First-principles data

r²SCAN+rVV10 gives a gain peak (mostly the antisymmetric N-C stretch of CH3 bonded to N) in the infrared difference spectrum (after less before, reacting groups only, field normal to the surface, 20 cm-1 line width) of the step SiMe3(NMe2) → SiMe3* + NMe2* on bare Ge(100), with buckled dimers (p(2×2)) (1.3 nm² cell) (remark: the product may have lower forms) a harmonic wavenumber of 1180 1/cm.
HSE06 gives a vacant O site near the interface of orthorhombic-phase Hf0.5Zr0.5O2(100) on amorphous Al2O3 (0.1 Å into the amorphous Al2O3 from interface 2, at a site bonded to 2 Al + 1 Hf + 1 Zr, Fermi level at the VBM of orthorhombic Hf0.5Zr0.5O2, against O2 molecules) (remark: one site in one model; a broken-symmetry spin state; not checked against measurements) a formation energy (q = -2) of 16.11 eV.
r²SCAN+rVV10 predicts that interstitial K in wurtzite CdS (P63mc) has a Q_Bader(K), q = +1 of 0.72 e.
r2SCAN gives a Ga atom (bonded to 4 O; 3.23 Å from the defect) at an O vacancy with one H 3.0 Å away (charge -1; as H on metal; the missing O was bonded to 3 Ga; the metals nearest to the vacant site are Ga at 1.5 Å, Ga at 1.8 Å, Ga at 2.3 Å, Ga at 3.2 Å and Ga at 3.5 Å) in amorphous Ga2O3 (remark: not checked against measurements; a learned potential made the glass; metals trap two of the electrons; without the cell's charged background, about 0.2 eV higher per unit of positive charge; with the core hole its sign may differ) an initial-state gallium 1s core-electron binding energy minus its mean value in the film without defects of 0.05 eV and a change in the atom's initial-state Ga 1s binding energy on introducing the defect of 0.28 eV.
TASK predicts that N on O's site with added H near the interface of amorphous Al2O3 on β-Ga2O3(-201) (5.9 Å into β-Ga2O3 from interface 1) (remark: one site in one model; its depth differs with its charge; the same calculation in HSE06 missed its lab check) has a charge transition level (CTL) +1/0 with the β-Ga2O3 VBM set to zero of 0.53 eV.
r²SCAN+rVV10 predicts that the band of the rock of CH3 bonded to Si (mixed with the antisymmetric Si-C stretch of CH3 bonded to Si; the 2nd highest in wavenumber of 3 such; 2 modes per cell) at the reacting site after the step S-H* + SiMe3(NMe2) → S-SiMe3* + HNMe2 on zinc-blende ZnS(110) with 1 ML of H2S (one per surface Zn), one-third dissociated into SH and H (supercell cross-section 1.2 nm²) (remark: the product may have lower forms) has a harmonic vibrational frequency (intensity-weighted average) of 775 1/cm and a harmonic freq. (deuterated, H → D) of 631 1/cm.
r²SCAN+rVV10 predicts that CF adsorbed on bare monoclinic ZrO2(-111) (coverage 0.75 per nm², intact) (remark: not checked against measurements; at best metastable, as a reacted form is lower in r2SCAN+rVV10; a bond of the surface opens) has an adsorption energy (negative if bound) of -2.62 eV.
CCSD(T)//ωB97X-D3(BJ) gives the protonolysis reaction Sn(CH3)4(g) + CH3OH(g) → Sn(CH3O)(CH3)3(g) + CH4(g) (remark: the same calculation in ωB97M-V missed its lab check on activation energies; its basis overbinds saddles with such heavy atoms, so the barrier is probably too low) an enthalpy barrier at 298 K with respect to the free reactants on the singlet potential energy surface of 131.9 kJ/mol.
PW6B95-D3(BJ)//ωB97X-D3(BJ) gives the product complex of the gas-phase protolysis Rh(C2H4)2Cp + CH3CH2OH → Rh(CH3CH2O)(C2H4)2 + CpH (singlet spin state) (remark: not checked against measurements) an enthalpy relative to the separated reactants at 298 K of 105.3 kJ/mol.
transition-state theory on r²SCAN+rVV10 predicts that the reaction C5H5* → C5H4* + H* (ligand's decomposition on a metal; following CpH → C5H5* + H) on uncovered Al(111) surface (periodic surface cell, 1.10 nm²) (remark: a lower path may exist) has a log10[k(100 °C)/s⁻¹] of -11.7, a log10[k(200 °C)/s⁻¹] of -6.4, a log10[k(300 °C)/s⁻¹] of -2.9 and a log10[k(400 °C)/s⁻¹] of -0.4.
HISS predicts that F on O's site in amorphous InGaZnO4 of low density (4.75 g/cm³) (at an O site originally bonded to Ga at 1.83 Å, In at 2.10 Å, In at 2.21 Å) (remark: a learned potential made the glass; not checked against measurements; one site in one model) has a Fermi level, counted upwards from the conduction band minimum, at which the ion takes two electrons and parts into a neutral O vacancy and a distant ion (charge +1) of 0.04 eV.
ωB97M-V//r²SCAN+rVV10 gives the reaction O-SnCl3* + H2O → O-SnCl2(OH)* + HCl (co-reactant's ligand exchange; following O-H* + SnCl4 → O-SnCl3* + HCl; the grafted Sn is bonded to one O and one OH of the surface) on hydroxylated wurtzite ZnO(0001) with 5.6×10¹⁴ cm⁻² bridging OH groups (periodic surface cell, 1.08 nm²) (remark: not checked against measurements; the polar slab has an unscreened field) an E_ads before reaction (negative = bound) of -1.29 eV, an energy of the separated products relative to the separated reactants of 0.64 eV, a reaction energy at the most stable site found, from separated reactants to separated products of 0.28 eV, an E_rxn with the gaseous product still adsorbed, relative to the separated reactants of 0.25 eV and a desorption energy of the gas-phase product of 0.39 eV.
PBE0-D3(BJ) on r²SCAN+rVV10 geometries gives the reaction Si-O + H2 → Si-H + H-O of one molecule with one Si-O bond in amorphous MgSiO3 (at one 1.62 Å bond picked for a low product, with the attacked Si bonded to 4 O, and the leaving O to 1 Si and 2 Mg at angles of 91° and 170° to the bond) (remark: barely checked against measurements; a learned potential made the glass; other bonds change too; probably about 0.2 eV too low, to judge by coupled cluster on molecules; the search is unsure in glasses with a metal; includes the molecule's move from another atom, where it may react more easily) a ΔE‡ relative to the molecule's lowest minimum beside the bond of 1.98 eV.
LDA predicts that monoclinic (P21/c) Hf0.25Zr0.75O2 with La on 12.5% of the cation sites and compensating vacancies on 3.12% of the O sites (stress-free, one quasi-random Zr21Hf7La4O62 cell) (remark: not checked against measurements) has a shortest lattice parameter of the pseudocubic cell of 5.160 angstrom, an intermediate pseudocubic lattice parameter of 5.212 angstrom and a longest pseudocubic lattice constant of 5.287 angstrom.
PBEsol ΔSCF on HSE06 geometries predicts that an O atom (bonded to 3 Al at 1.79 to 1.96 Å; 4.8 Å from the defect's centre; 4.0 Å into the amorphous Al2O3 from the interface at the C face (000-1) of 4H-SiC) at an O vacancy (charge -2; 1.8 Å into the amorphous Al2O3 from the interface at the C face (000-1) of 4H-SiC) in a stack of heterostructure of Al2O3 on 4H-SiC with (0001) substrate orientation (remark: atoms' shifts narrowly missed their lab check; one small model of the interface) has an O 1s CLS vs. mean BE inside defect-free a-Al2O3 of -0.59 eV, an initial-state component of the O 1s binding-energy shift, referenced to the average peak position inside the pristine a-Al2O3 of -0.28 eV and an O 1s binding energy shift arising from final-state effects, relative to the average line inside the amorphous Al2O3 in the absence of the defect of -0.31 eV.
r²SCAN ΔSCF on r²SCAN+rVV10 geometries gives a Cl atom (bonded to In of the surface) of reacted HCl (split into Cl (on In) and H (on O)) on fluorinated bixbyite In2O3(111) surface (3.4 bridging F/nm²) (adsorbed at a surface density of 0.56 × 10¹⁴ per cm²) (remark: not checked against measurements; other products may be lower) an E_B(Cl 2p3/2) − E_B(Cl 2p3/2, Cl bonded to H in HCl gas) of -3.47 eV, an initial-state contribution to the Cl 2p3/2 core-level shift relative to Cl bonded to H in gas-phase HCl of -0.45 eV and a final-state contribution to the Cl 2p3/2 core-level shift relative to Cl bonded to H in gas-phase HCl of -3.02 eV.
rev-vdW-DF2 predicts that ring adsorbate cyclo[CH(SiI2)CHCHCHCH] on MoSi2(110), tetragonal, Mo/Si-terminated (remark: this method missed its lab check; some starts fell apart, so it may be short-lived) has an energy of formation from HI(g), SiH4(g), CH4(g) and H2(g) of 1.06 eV.
PBEsol gives the band of the antisymmetric deformation of SiH3 bonded to O (mixed with the O-Si stretch of SiH3 bonded to O; 2 modes per cell) at the reacting site after the step O-H* + SiH3(NSi2H6) → O-SiH3* + disilazane on hydroxylated α-Al2O3(0001), with 15.3 bridging OH per nm² (1.4 nm² cell) (remark: not checked against measurements; the product may have lower forms) a surface-normal component of the infrared intensity per cell of 1.3 km/mol.
r²SCAN ΔSCF predicts that a Re-for-Ti substitution in rutile (titanium dioxide) (charge +3, atom: O with 1 Re at 1.86 Å and 2 Ti at 2.10 to 2.12 Å, 1.9 Å from the defect) (remark: such values missed their lab check) has a ΔE_B(O 1s) relative to the perfect crystal of 0.69 eV, an initial-state component of the oxygen 1s XPS chemical shift, referenced to the defect-free host of 0.95 eV and a screening contribution to the O 1s binding-energy shift with respect to the pristine crystal of -0.26 eV.
HISS predicts that H_i in a-In-Hf-Zn-O (In:Hf:Zn = 3:1:2) (remark: a learned potential made the glass; leaves out levels buried in the valence band) has a std. dev. over sites of the occupied H KS level, charge -1 of 0.23 eV.
HSE06 gives a regular Si-Si bond with added H and Cl near the interface of Si4O5N2 on Si(001) (1.0 Å from interface 1 on the Si side) (remark: one site in one model; the defect moves or rebonds away from this site; not checked against measurements) an E_bind (free H and Cl atom reference, >0 = bound), q = 0 in both initial and final states of 4.64 eV, a binding energy (positive if bound) relative to a free H atom and a free Cl atom (Fermi level at the VBM of Si) of 4.64 eV, a binding energy (positive if bound) relative to a free H atom and a free Cl atom (Fermi level at mid-gap of Si) of 4.64 eV and a binding energy (positive if bound) relative to a free H atom and a free Cl atom (Fermi level at the CBM of Si) of 4.64 eV.
r2SCAN predicts that molybdenum interstitial in amorphous Al3O3N (E_F at midgap) (remark: not checked against measurements; a learned potential made the glass; a higher charge may be more stable) has a most stable charge state of 2 e.
r2SCAN gives interstitial H near the interface of pseudomorphic Ge on Si(001) (depth 6.8 Å in Si (interface 1), bonded to 2 Si in charge state +1 and to 1 Si in charge state -1) (remark: one site in one model; shallow levels aren't counted) a defect charge stable across the Ge bandgap of -1 e.
r²SCAN with semicore states gives an O atom (bonded to 2 Ga and 1 Zn at 1.88 to 2.01 Å) in Ga-Zn-O in the amorphous phase (Ga:Zn at. ratio 5:1) (quenched sample no. 3, free of defects) (remark: such values missed their lab check; a learned potential made the glass; the sign means little, as η is near 1) a C_Q(¹⁷O) of -3.25 MHz.